Simulation summary

Crystal, Space group, Functional, Lattice parameter a [angstrom], Lattice parameter c [angstrom]
tetragonal lanthanum palladium copper arsenide (La₂PdCu₃As₄), P-4m2, DFT (r2SCAN), 4.364, 9.821